crystal; symmetry; method; formation energy per atom [eV atom⁻¹]
orthorhombic BeY2O4; Pnma, #62; r²SCAN; -3.59
Sc2Au3P4; P-1; r²SCAN+rVV10; -0.59